DFT results

Co4 Fe1 Ni4 (space group I4/mmm) / DFT (r2SCAN) / bulk modulus K 216 GPa
(01-12)-oriented Ge1 Pr2 Rh3 surface (space group R-3m) / RPBE (remark: on (01−12), nearest to Rh) / activation barrier E_a for dissociating gaseous N2 on the surface, calculated with the RPBE functional 1.25 eV / RPBE energy barrier for N2 dissociation from the molecularly adsorbed state 2.06 eV / E_TS for N2 dissociation in RPBE 1.25 eV / E_ads(dissociated N2, adjacent fragments, RPBE) 0.68 eV
As4 Cd1 In4 Se1 (space group R3m), wavelength: 1550 / HSE06 with independent particles, at long wavelengths / independent-particle refractive index n(λ → ∞) from the HSE06 band structure 3.03 / static birefringence Δn (HSE06, IPA) 0.001
LaSbS3 (space group P21/c) / r2SCAN+rVV10 / elastic shear modulus 17 GPa / Young modulus 43 GPa
Ba2 Se4 Si1 (space group P21/m) / DD-r2SCANH with spin-orbit coupling / calculated electronic band gap 3.8 eV
(0001)-oriented Ba3 S8 V2 surface (space group R-3m) / r2SCAN+rVV10 / ionization energy 4.3 eV
Ag3 Al8 Cu4 Li1 Te16 (space group I-4) / HSEsol / volume per atom 28 A^3/atom
β-Cu2V2O7 / r2SCAN+U+rVV10 / elastic shear modulus 29 GPa / Young modulus 77 GPa
Heusler Ru2VGa / DFT-PBEsol / elastic shear modulus 123 GPa / Young modulus 319 GPa
(010)-oriented Cs1 Gd1 Hg1 Te3 surface (space group Cmcm) / r2SCAN+rVV10 / electron affinity E_ea calculated with a semilocal XC functional 1.63 eV / ionisation energy I at the semilocal level 2.97 eV
(21-31)-oriented Ga1 O6 Sc3 surface (space group R-3) / DFT (r2SCAN) / surface energy 1.4 J/m^2
C8 Mo1 N32 Si15 (space group P1) / hybrid DFT (HSE06) / calculated electronic band gap 2.8 eV
La1 N4 Ta2 (space group Pnma) / DFT (r2SCAN) / volume per atom 13 A^3/atom
double perovskite Ca2MgIrO6, neutral oxygen monovacancy (V_O) / DFT (r2SCAN) / ΔM_tot per vacancy 1.19 μB
pyroxmangite (MnSiO3) / r2SCAN+U / formation enthalpy -2.7 eV/atom [observed: MnSiO3 (rhodonite, P-1): formation enthalpy = -1320.9 kJ/mol (298.15 K)]
(100)-oriented B4 La2 Rh5 surface (space group Fmmm), slab: large / RPBE / RPBE adsorption energy of CO -1.878 eV
Ni5 Si1 (space group Cmmm) / DFT (r2SCAN) / formation enthalpy -0.3 eV/atom
Bi1 Ho1 Se3 (space group R3m) / r2SCAN+rVV10 / formation enthalpy -1.3 eV/atom
Cr1 O6 Ta2 (space group P42/mnm) / r2SCAN+rVV10 / largest atom-resolved magnetic moment 2.44 μB / magnetization 0.00 T / lowest energy among non-FM spin configurations, referenced to FM -25 meV per magnetic atom
Nb12InSn3 (space group Pmmm), (001) surface / DFT-PBEsol / surface energy 2.2 J/m^2
cubic Ag2MoO4 / hybrid DFT (HSE06) / minimum vertical separation between the two lowest conduction bands near the CBM (HSE06, up to 5 eV) 0.73 eV
WMo31O48 (space group R3) / r2SCAN+U / D_calc 6.77 g/cc / energy above the convex hull of competing phases 10 meV per atom
O1 Si1 Ti3 (space group Cmcm) / r2SCAN+rVV10 / D_calc 4.84 g/cc / energy above the convex hull of competing phases -14 meV per atom / energy of cohesion 6.12 eV/atom / DOS(E_F) 0.38 per eV per atom
B2 RuAl / DFT (r2SCAN) / formation enthalpy -0.7 eV/atom [observed: formation enthalpy = -120 kJ/mol]